Calculations on SnIr3O8 in Immm with HSE06 yield a volume of 10.9 Å3/atom. With PBEsol, we obtain for rhombohedral Sn6Si3C in R3m, rhombohedral a ΔEf of 0.41 eV/atom. With SevenNet-l3i5 (machine-learned potential), we obtain for trigonal PbBeNa2P2 in P3m1, trigonal a volume of 22.1 Å3/atom. Calculations on monoclinic PdNi3Co4 in P2/m, monoclinic with PBEsol yield a ΔEf of 0.05 eV/atom.